gaseous SiF3(OiPr), name: trifluoro(isopropoxy)silane; binary-encounter-Bethe (BEB) theory on Hartree-Fock orbitals with an ωB97M-V threshold (remark: not checked against measurements); total electron-impact ionization cross section at 12 eV 0.0419 Å²; total electron-impact ionization cross section at 15 eV 0.407 Å²; total electron-impact ionization cross section at 20 eV 2.26 Å²; total electron-impact ionization cross section at 30 eV 6.59 Å²; total electron-impact ionization cross section at 50 eV 11.1 Å²; total electron-impact ionization cross section at 70 eV 12.7 Å²
gaseous VO2Cl, name: chlorodioxovanadium; binary-encounter-Bethe (BEB) theory on Hartree-Fock orbitals with an ωB97M-V threshold (remark: not checked against measurements; its ionization threshold is unsure; Hartree-Fock's electronic state may differ from DFT's); total electron-impact ionization cross section at 12 eV 0.0259 Å²; total electron-impact ionization cross section at 15 eV 0.510 Å²; total electron-impact ionization cross section at 20 eV 2.28 Å²; total electron-impact ionization cross section at 30 eV 4.92 Å²; total electron-impact ionization cross section at 50 eV 7.37 Å²; total electron-impact ionization cross section at 70 eV 8.14 Å²
gaseous NFBr2, name: dibromofluoroamine; binary-encounter-Bethe (BEB) theory on Hartree-Fock orbitals with an ωB97M-V threshold (remark: not checked against measurements); total electron-impact ionization cross section at 12 eV 0.227 Å²; total electron-impact ionization cross section at 15 eV 1.41 Å²; total electron-impact ionization cross section at 20 eV 3.55 Å²; total electron-impact ionization cross section at 30 eV 6.58 Å²; total electron-impact ionization cross section at 50 eV 9.16 Å²; total electron-impact ionization cross section at 70 eV 9.76 Å²
gaseous GaCl3(PH3), name: trichloro(phosphine)gallium; binary-encounter-Bethe (BEB) theory on Hartree-Fock orbitals with an ωB97M-V threshold (remark: not checked against measurements); total electron-impact ionization cross section at 12 eV 0.135 Å²; total electron-impact ionization cross section at 15 eV 2.02 Å²; total electron-impact ionization cross section at 20 eV 5.95 Å²; total electron-impact ionization cross section at 30 eV 11.2 Å²; total electron-impact ionization cross section at 50 eV 15.3 Å²; total electron-impact ionization cross section at 70 eV 16.1 Å²
gaseous TiCl3(OMe), name: trichloro(methoxo)titanium; binary-encounter-Bethe (BEB) theory on Hartree-Fock orbitals with an ωB97M-V threshold (remark: not checked against measurements; Hartree-Fock's electronic state may differ from DFT's); total electron-impact ionization cross section at 12 eV 0.0821 Å²; total electron-impact ionization cross section at 15 eV 1.33 Å²; total electron-impact ionization cross section at 20 eV 4.98 Å²; total electron-impact ionization cross section at 30 eV 10.2 Å²; total electron-impact ionization cross section at 50 eV 14.6 Å²; total electron-impact ionization cross section at 70 eV 15.6 Å²
gaseous HCOCl, name: formyl chloride; binary-encounter-Bethe (BEB) theory on Hartree-Fock orbitals with an ωB97M-V threshold (remark: not checked against measurements); total electron-impact ionization cross section at 12 eV 0.0291 Å²; total electron-impact ionization cross section at 15 eV 0.527 Å²; total electron-impact ionization cross section at 20 eV 1.69 Å²; total electron-impact ionization cross section at 30 eV 3.69 Å²; total electron-impact ionization cross section at 50 eV 5.55 Å²; total electron-impact ionization cross section at 70 eV 6.10 Å²
gaseous SbHF2, name: difluorohydridoantimony; binary-encounter-Bethe (BEB) theory on Hartree-Fock orbitals with an ωB97M-V threshold (remark: not checked against measurements); total electron-impact ionization cross section at 12 eV 0.148 Å²; total electron-impact ionization cross section at 15 eV 0.541 Å²; total electron-impact ionization cross section at 20 eV 1.49 Å²; total electron-impact ionization cross section at 30 eV 3.37 Å²; total electron-impact ionization cross section at 50 eV 5.08 Å²; total electron-impact ionization cross section at 70 eV 5.65 Å²
gaseous CFBr, name: bromofluoromethylene; binary-encounter-Bethe (BEB) theory on Hartree-Fock orbitals with an ωB97M-V threshold (remark: not checked against measurements); total electron-impact ionization cross section at 12 eV 0.166 Å²; total electron-impact ionization cross section at 15 eV 0.995 Å²; total electron-impact ionization cross section at 20 eV 2.29 Å²; total electron-impact ionization cross section at 30 eV 4.20 Å²; total electron-impact ionization cross section at 50 eV 5.89 Å²; total electron-impact ionization cross section at 70 eV 6.30 Å²
gaseous Mg(NCO)2, name: bis(isocyanato)magnesium; binary-encounter-Bethe (BEB) theory on Hartree-Fock orbitals with an ωB97M-V threshold (remark: not checked against measurements); total electron-impact ionization cross section at 12 eV 0.423 Å²; total electron-impact ionization cross section at 15 eV 1.46 Å²; total electron-impact ionization cross section at 20 eV 3.30 Å²; total electron-impact ionization cross section at 30 eV 6.67 Å²; total electron-impact ionization cross section at 50 eV 9.75 Å²; total electron-impact ionization cross section at 70 eV 10.7 Å²
gaseous Zn(CF3)2, name: bis(trifluoromethyl)zinc; binary-encounter-Bethe (BEB) theory on Hartree-Fock orbitals with an ωB97M-V threshold (remark: not checked against measurements); total electron-impact ionization cross section at 12 eV 0.0451 Å²; total electron-impact ionization cross section at 15 eV 0.288 Å²; total electron-impact ionization cross section at 20 eV 1.05 Å²; total electron-impact ionization cross section at 30 eV 3.99 Å²; total electron-impact ionization cross section at 50 eV 7.81 Å²; total electron-impact ionization cross section at 70 eV 9.62 Å²
gaseous WF5(OtBu), name: (tert-butoxo)pentafluorotungsten; binary-encounter-Bethe (BEB) theory on Hartree-Fock orbitals with an ωB97M-V threshold (remark: not checked against measurements; Hartree-Fock's electronic state may differ from DFT's); total electron-impact ionization cross section at 12 eV 0.0316 Å²; total electron-impact ionization cross section at 15 eV 0.486 Å²; total electron-impact ionization cross section at 20 eV 2.79 Å²; total electron-impact ionization cross section at 30 eV 8.69 Å²; total electron-impact ionization cross section at 50 eV 15.0 Å²; total electron-impact ionization cross section at 70 eV 17.4 Å²
gaseous Mg(CF3)Cl, name: chloro(trifluoromethyl)magnesium; binary-encounter-Bethe (BEB) theory on Hartree-Fock orbitals with an ωB97M-V threshold (remark: not checked against measurements); total electron-impact ionization cross section at 12 eV 0.0672 Å²; total electron-impact ionization cross section at 15 eV 0.866 Å²; total electron-impact ionization cross section at 20 eV 2.55 Å²; total electron-impact ionization cross section at 30 eV 5.51 Å²; total electron-impact ionization cross section at 50 eV 8.37 Å²; total electron-impact ionization cross section at 70 eV 9.30 Å²
gaseous CCl3O, name: trichloromethoxy radical; binary-encounter-Bethe (BEB) theory on Hartree-Fock orbitals with an ωB97M-V threshold (remark: not checked against measurements); total electron-impact ionization cross section at 12 eV 0.0564 Å²; total electron-impact ionization cross section at 15 eV 0.916 Å²; total electron-impact ionization cross section at 20 eV 3.33 Å²; total electron-impact ionization cross section at 30 eV 7.06 Å²; total electron-impact ionization cross section at 50 eV 10.4 Å²; total electron-impact ionization cross section at 70 eV 11.3 Å²
gaseous SiMe2(OMe)2, name: dimethoxydimethylsilane; binary-encounter-Bethe (BEB) theory on Hartree-Fock orbitals with an ωB97M-V threshold (remark: not checked against measurements); total electron-impact ionization cross section at 12 eV 0.228 Å²; total electron-impact ionization cross section at 15 eV 1.25 Å²; total electron-impact ionization cross section at 20 eV 4.69 Å²; total electron-impact ionization cross section at 30 eV 10.3 Å²; total electron-impact ionization cross section at 50 eV 15.3 Å²; total electron-impact ionization cross section at 70 eV 16.7 Å²
gaseous MgF(OH), name: fluoro(hydroxo)magnesium; binary-encounter-Bethe (BEB) theory on Hartree-Fock orbitals with an ωB97M-V threshold (remark: not checked against measurements); total electron-impact ionization cross section at 12 eV 0.0912 Å²; total electron-impact ionization cross section at 15 eV 0.518 Å²; total electron-impact ionization cross section at 20 eV 1.56 Å²; total electron-impact ionization cross section at 30 eV 3.18 Å²; total electron-impact ionization cross section at 50 eV 4.66 Å²; total electron-impact ionization cross section at 70 eV 5.16 Å²
gaseous OiPr, name: isopropoxyl radical; binary-encounter-Bethe (BEB) theory on Hartree-Fock orbitals with an ωB97M-V threshold (remark: not checked against measurements); total electron-impact ionization cross section at 12 eV 0.0959 Å²; total electron-impact ionization cross section at 15 eV 0.484 Å²; total electron-impact ionization cross section at 20 eV 2.23 Å²; total electron-impact ionization cross section at 30 eV 5.22 Å²; total electron-impact ionization cross section at 50 eV 8.02 Å²; total electron-impact ionization cross section at 70 eV 8.82 Å²
gaseous Hhfac, name: hexafluoroacetylacetone (enol); binary-encounter-Bethe (BEB) theory on Hartree-Fock orbitals with an ωB97M-V threshold (remark: not checked against measurements); total electron-impact ionization cross section at 12 eV 0.141 Å²; total electron-impact ionization cross section at 15 eV 0.509 Å²; total electron-impact ionization cross section at 20 eV 1.65 Å²; total electron-impact ionization cross section at 30 eV 5.91 Å²; total electron-impact ionization cross section at 50 eV 11.3 Å²; total electron-impact ionization cross section at 70 eV 13.7 Å²
gaseous ZnMe(OCH2CF3), name: methyl(2,2,2-trifluoroethoxo)zinc; binary-encounter-Bethe (BEB) theory on Hartree-Fock orbitals with an ωB97M-V threshold (remark: not checked against measurements); total electron-impact ionization cross section at 12 eV 0.244 Å²; total electron-impact ionization cross section at 15 eV 0.961 Å²; total electron-impact ionization cross section at 20 eV 2.88 Å²; total electron-impact ionization cross section at 30 eV 6.79 Å²; total electron-impact ionization cross section at 50 eV 11.0 Å²; total electron-impact ionization cross section at 70 eV 12.6 Å²
gaseous TiCl4(OH2), name: aquatetrachlorotitanium; binary-encounter-Bethe (BEB) theory on Hartree-Fock orbitals with an ωB97M-V threshold (remark: not checked against measurements; Hartree-Fock's electronic state may differ from DFT's); total electron-impact ionization cross section at 12 eV 0.205 Å²; total electron-impact ionization cross section at 15 eV 1.73 Å²; total electron-impact ionization cross section at 20 eV 5.91 Å²; total electron-impact ionization cross section at 30 eV 11.5 Å²; total electron-impact ionization cross section at 50 eV 16.1 Å²; total electron-impact ionization cross section at 70 eV 17.1 Å²
gaseous SiCl3(OiPr), name: trichloro(isopropoxy)silane; binary-encounter-Bethe (BEB) theory on Hartree-Fock orbitals with an ωB97M-V threshold (remark: not checked against measurements); total electron-impact ionization cross section at 12 eV 0.233 Å²; total electron-impact ionization cross section at 15 eV 1.63 Å²; total electron-impact ionization cross section at 20 eV 6.12 Å²; total electron-impact ionization cross section at 30 eV 12.9 Å²; total electron-impact ionization cross section at 50 eV 18.8 Å²; total electron-impact ionization cross section at 70 eV 20.2 Å²
gaseous PbH4, name: lead tetrahydride; binary-encounter-Bethe (BEB) theory on Hartree-Fock orbitals with an ωB97M-V threshold (remark: not checked against measurements; too low, as an outer core shell is left out); total electron-impact ionization cross section at 12 eV 0.434 Å²; total electron-impact ionization cross section at 15 eV 1.86 Å²; total electron-impact ionization cross section at 20 eV 3.61 Å²; total electron-impact ionization cross section at 30 eV 5.61 Å²; total electron-impact ionization cross section at 50 eV 6.53 Å²; total electron-impact ionization cross section at 70 eV 6.34 Å²
gaseous ZnCl(O2CH), name: chloro(formato)zinc; binary-encounter-Bethe (BEB) theory on Hartree-Fock orbitals with an ωB97M-V threshold (remark: not checked against measurements); total electron-impact ionization cross section at 12 eV 0.129 Å²; total electron-impact ionization cross section at 15 eV 1.01 Å²; total electron-impact ionization cross section at 20 eV 2.87 Å²; total electron-impact ionization cross section at 30 eV 5.82 Å²; total electron-impact ionization cross section at 50 eV 8.65 Å²; total electron-impact ionization cross section at 70 eV 9.57 Å²
gaseous GaF3(NHMe2), name: (dimethylamine)trifluorogallium; binary-encounter-Bethe (BEB) theory on Hartree-Fock orbitals with an ωB97M-V threshold (remark: not checked against measurements); total electron-impact ionization cross section at 12 eV 0.000853 Å²; total electron-impact ionization cross section at 15 eV 0.194 Å²; total electron-impact ionization cross section at 20 eV 1.82 Å²; total electron-impact ionization cross section at 30 eV 5.63 Å²; total electron-impact ionization cross section at 50 eV 9.80 Å²; total electron-impact ionization cross section at 70 eV 11.4 Å²
gaseous RhO3, name: rhodium trioxide; binary-encounter-Bethe (BEB) theory on Hartree-Fock orbitals with an ωB97M-V threshold (remark: not checked against measurements; its ionization threshold is unsure; Hartree-Fock's electronic state may differ from DFT's; spin-contaminated); total electron-impact ionization cross section at 12 eV 0.0188 Å²; total electron-impact ionization cross section at 15 eV 0.272 Å²; total electron-impact ionization cross section at 20 eV 1.41 Å²; total electron-impact ionization cross section at 30 eV 3.75 Å²; total electron-impact ionization cross section at 50 eV 6.17 Å²; total electron-impact ionization cross section at 70 eV 7.10 Å²
gaseous BH2(SiH3), name: (silyl)borane; binary-encounter-Bethe (BEB) theory on Hartree-Fock orbitals with an ωB97M-V threshold (remark: not checked against measurements); total electron-impact ionization cross section at 12 eV 0.154 Å²; total electron-impact ionization cross section at 15 eV 1.07 Å²; total electron-impact ionization cross section at 20 eV 2.92 Å²; total electron-impact ionization cross section at 30 eV 5.49 Å²; total electron-impact ionization cross section at 50 eV 7.10 Å²; total electron-impact ionization cross section at 70 eV 7.19 Å²
gaseous COBr2, name: carbonyl bromide; binary-encounter-Bethe (BEB) theory on Hartree-Fock orbitals with an ωB97M-V threshold (remark: not checked against measurements); total electron-impact ionization cross section at 12 eV 0.128 Å²; total electron-impact ionization cross section at 15 eV 1.41 Å²; total electron-impact ionization cross section at 20 eV 3.62 Å²; total electron-impact ionization cross section at 30 eV 6.77 Å²; total electron-impact ionization cross section at 50 eV 9.35 Å²; total electron-impact ionization cross section at 70 eV 9.87 Å²
gaseous GaCl2(NH2), name: amidodichlorogallium; binary-encounter-Bethe (BEB) theory on Hartree-Fock orbitals with an ωB97M-V threshold (remark: not checked against measurements); total electron-impact ionization cross section at 12 eV 0.164 Å²; total electron-impact ionization cross section at 15 eV 1.31 Å²; total electron-impact ionization cross section at 20 eV 3.90 Å²; total electron-impact ionization cross section at 30 eV 7.41 Å²; total electron-impact ionization cross section at 50 eV 10.4 Å²; total electron-impact ionization cross section at 70 eV 11.0 Å²
gaseous InH2Br, name: bromodihydridoindium; binary-encounter-Bethe (BEB) theory on Hartree-Fock orbitals with an ωB97M-V threshold (remark: not checked against measurements); total electron-impact ionization cross section at 12 eV 0.496 Å²; total electron-impact ionization cross section at 15 eV 2.03 Å²; total electron-impact ionization cross section at 20 eV 4.30 Å²; total electron-impact ionization cross section at 30 eV 6.83 Å²; total electron-impact ionization cross section at 50 eV 8.70 Å²; total electron-impact ionization cross section at 70 eV 8.91 Å²
gaseous Al(NCO)3, name: tris(isocyanato)aluminium; binary-encounter-Bethe (BEB) theory on Hartree-Fock orbitals with an ωB97M-V threshold (remark: not checked against measurements); total electron-impact ionization cross section at 12 eV 0.0643 Å²; total electron-impact ionization cross section at 15 eV 0.895 Å²; total electron-impact ionization cross section at 20 eV 2.88 Å²; total electron-impact ionization cross section at 30 eV 7.28 Å²; total electron-impact ionization cross section at 50 eV 11.7 Å²; total electron-impact ionization cross section at 70 eV 13.3 Å²
gaseous SiH3CH2SiH2Me, name: 1,3-disilabutane; binary-encounter-Bethe (BEB) theory on Hartree-Fock orbitals with an ωB97M-V threshold (remark: not checked against measurements); total electron-impact ionization cross section at 12 eV 0.174 Å²; total electron-impact ionization cross section at 15 eV 1.62 Å²; total electron-impact ionization cross section at 20 eV 5.00 Å²; total electron-impact ionization cross section at 30 eV 9.76 Å²; total electron-impact ionization cross section at 50 eV 13.2 Å²; total electron-impact ionization cross section at 70 eV 13.6 Å²
gaseous SO2(OH), name: hydroxodioxosulfur; binary-encounter-Bethe (BEB) theory on Hartree-Fock orbitals with an ωB97M-V threshold (remark: not checked against measurements); total electron-impact ionization cross section at 12 eV 0.0426 Å²; total electron-impact ionization cross section at 15 eV 0.215 Å²; total electron-impact ionization cross section at 20 eV 1.09 Å²; total electron-impact ionization cross section at 30 eV 3.12 Å²; total electron-impact ionization cross section at 50 eV 5.28 Å²; total electron-impact ionization cross section at 70 eV 6.13 Å²
gaseous FeCl3, name: iron trichloride; binary-encounter-Bethe (BEB) theory on Hartree-Fock orbitals with an ωB97M-V threshold (remark: not checked against measurements; Hartree-Fock's electronic state may differ from DFT's); total electron-impact ionization cross section at 12 eV 0.0276 Å²; total electron-impact ionization cross section at 15 eV 0.979 Å²; total electron-impact ionization cross section at 20 eV 3.89 Å²; total electron-impact ionization cross section at 30 eV 7.63 Å²; total electron-impact ionization cross section at 50 eV 10.8 Å²; total electron-impact ionization cross section at 70 eV 11.4 Å²